Crystal & Case & Theory & Remark & Valence-band edge referenced to that of the wurtzite film, with anion-site alignment [eV] & Conduction band offset (this phase's CBM minus the wurtzite film's, aligned on the anions) [eV] \\
\hline
layered hexagonal (held flat) AlN with Lu on 8.33% of the cation sites & clamped to the wurtzite phase's (0001) plane at 0% biaxial strain, one quasi-random Al44Lu4N48 cell & HSE06 on r2SCAN+rVV10 geometries & not checked against measurements & 1.43 & 0.29 \\
layered hexagonal Al0.67Sc0.33N doped with 16.7 cat% Ga, held flat & in-plane cell vectors of the wurtzite phase's (0001) plane scaled by -3% biaxial strain, one special quasi-random Al24Sc16Ga8N48 cell & HSE06 on r2SCAN+rVV10 geometries & not checked against measurements & 1.23 & -0.42 \\